Simulation summary

At the PBEsol on r2SCAN geometries level, an Na atom inserted into amorphous Cu₅₀Ta₅₀ (relaxed from the largest voids, site-averaged) (remark: not checked against measurements; a learned potential made the glass; some hops end in hardly any well) shows a solution energy at the saddle point of the lowest-barrier hop, relative to bulk Na of 3.67 eV.
According to RPBE on r2SCAN geometries, an Ru atom inserted into amorphous Ni₅₀Zr₅₀ (relaxed from the largest voids, site-averaged) (remark: not checked against measurements; a learned potential made the glass; other atoms move most in some hops; some hops don't start from their lowest state) has a solution energy at the saddle point of the lowest-barrier hop, relative to bulk Ru of 0.44 eV.
According to DFT (r2SCAN), an extra Rh atom in amorphous Ni55W45 (relaxed from the largest voids, mean over sites) (remark: not checked against measurements; a learned potential made the glass; other atoms move most in some hops; some hops don't start from their lowest state) has a solution energy at the saddle point of the lowest-barrier hop, relative to bulk Rh of 1.82 eV.
At the RPBE on r2SCAN geometries level, an extra Ru atom in amorphous Pd80Si20 (relaxed from the largest voids, mean over sites) (remark: not checked against measurements; a learned potential made the glass; other atoms move most in some hops; the electronic state varies in some hops) shows a solution energy at the saddle point of the lowest-barrier hop, relative to bulk Ru of 2.43 eV.
At the RPBE on r2SCAN geometries level, an Au atom inserted into amorphous Pd₇₈Cu₆Si₁₆ (relaxed from the largest voids, site-averaged) (remark: not checked against measurements; a learned potential made the glass; other atoms move most in some hops; some hops end in hardly any well) shows a solution energy at the saddle point of the lowest-barrier hop, relative to bulk Au of 1.20 eV.
According to DFT (r2SCAN), an Li atom inserted into amorphous Ru₅₀Ta₅₀ (relaxed from the largest voids, site-averaged) (remark: not checked against measurements; a learned potential made the glass; some hops end in hardly any well) has a solution energy at the saddle point of the lowest-barrier hop, relative to bulk Li of 1.80 eV.
At the PBEsol on r2SCAN geometries level, an Nb atom inserted into amorphous Ru₅₀Ta₅₀ (relaxed from the largest voids, site-averaged) (remark: not checked against measurements; a learned potential made the glass; other atoms move most in some hops) shows a solution energy at the saddle point of the lowest-barrier hop, relative to bulk Nb of 2.12 eV.
According to PBEsol on r2SCAN geometries, an W atom inserted into amorphous Ni₆₀Nb₄₀ (relaxed from the largest voids, site-averaged) (remark: not checked against measurements; a learned potential made the glass; other atoms move most in some hops) has a solution energy at the saddle point of the lowest-barrier hop, relative to bulk W of 2.63 eV.
According to RPBE on r2SCAN geometries, an Al atom inserted into amorphous Ni₅₅W₄₅ (relaxed from the largest voids, site-averaged) (remark: not checked against measurements; a learned potential made the glass; other atoms move most in some hops) has a solution energy at the saddle point of the lowest-barrier hop, relative to bulk Al of 1.63 eV.
At the DFT (r2SCAN) level, an W atom inserted into amorphous Ru₇₀Ta₃₀ (relaxed from the largest voids, site-averaged) (remark: not checked against measurements; a learned potential made the glass; some hops end in hardly any well) shows a solution energy at the saddle point of the lowest-barrier hop, relative to bulk W of 2.34 eV.
According to DFT (r2SCAN), an extra Ti atom in amorphous Cu50Ta50 (relaxed from the largest voids, mean over sites) (remark: not checked against measurements; a learned potential made the glass; some hops end in hardly any well) has a solution energy at the saddle point of the lowest-barrier hop, relative to bulk Ti of 1.78 eV.
At the DFT (r2SCAN) level, an extra Al atom in amorphous Zr61Ni39 (relaxed from the largest voids, mean over sites) (remark: not checked against measurements; a learned potential made the glass; other atoms move most in some hops) shows a solution energy at the saddle point of the lowest-barrier hop, relative to bulk Al of 0.33 eV.